Calculated properties

compound; case; method; remark; result
gas-phase dissociation SiCl2(NHMe2) → SiCl2 + HNMe2; -; B2GP-PLYP-D3(BJ)//ωB97X-D3(BJ); not checked against measurements; BDE at 0 K 1.22 eV
non-crystalline SiC hydrogenated to 42 at.% H (cell formula Si40C44H60); one Ne atom, at one cell's bottleneck, in a ring of 9 Si and 9 C atoms, centred 1.67 Å from the nearest atom of the undisturbed glass, closest contact Ne to H 2.05 Å, at the transition state; r2SCAN+rVV10; the glass is a bond-switching model; "rigid-host harmonic ω_max of the guest 330 cm-1; 2nd highest harmonic vibrational wavenumber of the guest in the rigid glass 160 cm-1"
a regular Hf-O bond near the interface of amorphous HfO2 on amorphous In2O3; 1.5 Å into the amorphous HfO2 from interface 2, total charge 0, reaction: Hf-O + H2O → Hf-OH + H-O; HISS + transition-state theory with a kT/h prefactor; "one path at one site in one model; the bonds that change differ from those named; not checked against measurements"; "lg(kf/s⁻¹), ZPE-corrected, at 125 °C 0.7; lg(kf/s⁻¹), ZPE-corrected, at 400 °C 5.9; log10 k_−1 (k_−1 in s⁻¹, reverse step, ZPE-corrected) at 125 °C 9.2; log10 k_−1 (k_−1 in s⁻¹, reverse step, ZPE-corrected) at 400 °C 10.9"
Al(CH3)Cl2 adsorbed on Ni(111); -; rev-vdW-DF2; "a bond is so stretched that an adsorbate may be little more than its pieces; some starts fell apart, so it may be short-lived"; "minimum adsorbate–surface Al–Ni distance 2.31 angstrom; minimum adsorbate–surface Cl–Ni distance 2.29 angstrom; Al-C bond length of the adsorbed species 1.95 angstrom; C-H bond length of the adsorbed species 1.10 angstrom; Al-Cl bond length of the adsorbed species 2.26 angstrom"
SiH2(NMe2)2 adsorbed on bare monoclinic ZrO2(-111); coverage 0.75 per nm², intact; r2SCAN+rVV10; -; "shortest N-Zr bond length between adsorbate and surface 2.42 angstrom; shortest H-Zr bond length between adsorbate and surface 2.19 angstrom; shortest Si-O bond length between adsorbate and surface 1.77 angstrom; largest Si-N bond length change upon adsorption 0.156 angstrom; largest Si-H bond length change upon adsorption 0.059 angstrom; largest C-N bond length change upon adsorption 0.039 angstrom"
amorphous SiO2 surface bearing 4.1 OH groups per nm²; "reaction O-H* + RuCp2 → O-Ru(C5H5)* + CpH (RuCp2 = bis(cyclopentadienyl)ruthenium) at a full inhibitor layer of (dimethylamino)trimethylsilane (bound by SiMe3(NMe2) + H* → SiC3H9* + C2H7N; 2.8 per nm²), less one molecule per cell,, 1.45 nm² cell"; rev-vdW-DF2//r2SCAN+rVV10; "not checked against measurements; one patch of a glass that a learned potential made; the slab has a lower form"; "transition-state energy relative to the separated reactants 1.63 eV; activation barrier relative to the adsorbed state 2.27 eV; inhibitor-induced shift in transition-state energy (inhibited minus uninhibited surface, each at its best site) 0.99 eV; ΔE_rxn (separated reactants → adsorbed products) 0.64 eV; reaction energy between isolated reactants and isolated products 2.11 eV"
one zirconium atom incorporated on the nickel sublattice of NiAl at 2.1 Å below the Al/Ni-terminated (110) face; -; BEEF-vdW on rescaled rev-vdW-DF2 geometries; the same calculation in rev-vdW-DF2 missed its lab check on pure metals; "Zr_Ni defect formation energy (μ_Zr from solid Zr, μ_Ni from ferromagnetic bulk Ni) 1.96 eV; solute segregation energy (zero at the corresponding site 4.2 Å deep, negative where this site is more stable) -0.46 eV"
gaseous CCl3Br; name: bromotrichloromethane; ωB97M-V without VV10//ωB97X-D3(BJ); -; "electric dipole moment 0.12 D; average static electronic dipole polarizability 11.5 Å^3"
HfCl3⁺ + SiH3⁻ channel in the electron-impact ion-pair dissociation of gas-phase Hf(SiH3)Cl3; -; r2SCAN-D4//ωB97X-D3(BJ); not checked against measurements; thermodynamic energy threshold E_thr at 0 K 9.01 eV
F_O defect in a-In-Ga-O (In/Ga = 3/1); at an O site originally bonded to Ga at 1.81 Å, Ga at 1.99 Å, In at 2.10 Å; hybrid DFT (HSE06); "a learned potential made the glass; not checked against measurements; one site in one model; includes a lasting rearrangement of the glass"; Ec − ε(+/-) -0.96 eV
gas-phase abstraction from TaCl5 by atomic hydrogen to form TaCl4 and HCl; -; CCSD(T)//ωB97X-D3(BJ); "the same calculation in ωB97M-V missed its lab check on transition metals' reaction enthalpies; strong spin-orbit coupling is left out"; enthalpy of reaction at 298 K -78.6 kJ/mol
gas-phase abstraction from Ga(CH3)3 by atomic hydrogen to form Ga(CH2)(CH3)2 and H2; -; PW6B95-D3(BJ)//ωB97X-D3(BJ); -; enthalpy of reaction at 298 K -17.3 kJ/mol
α-PbO2 phase of TiO2 with 2 neodymium in place of titanium and 1 oxygen vacancy per 12 formula units; lowest arrangement found, stress-free; DFT-PBEsol; "the same calculation in r2SCAN+rVV10 missed its lab check; the rutile cell is partly reconstructed; the rutile cell can't hold a distortion that may lower it; the α-PbO2-type cell is partly reconstructed; these methods wrongly put other TiO2 phases below rutile; the α-PbO2-type cell's phonons weren't tested"; relative energy (rutile = 0) -100.4 meV per formula unit
wurtzite ZnO with Li on 25% of the cation sites and Al on 25% of the cation sites; stress-free, one quasi-random Zn24Li12Al12O48 cell; r2SCAN+rVV10; not checked against measurements; kt² 11.5 %
Si vacancy near the Si3N4/Si(001) interface; 9.3 Å into the Si from interface 2, at a site bonded to 4 Si, Fermi level at the VBM of Si, against Si; HISS; "one site in one model; a nearby site is lower; a lower state of another sort isn't counted; not checked against measurements"; "formation energy of the +2 charge state 4.15 eV; formation energy of the +1 charge state 4.26 eV; formation energy of the 0 charge state 4.77 eV"
amorphous ternary oxide containing gallium and zinc in a mole ratio of 1 to 2; O atom (bonded to 1 Ga and 2 Zn at 1.81 to 1.94 Å) (the higher in coupling of 2 such), defect-free, quenched sample 1; LAK on r2SCAN geometries; "such values missed their lab check; a learned potential made the glass"; ¹⁷O NMR quadrupolar coupling parameter C_Q 4.61 MHz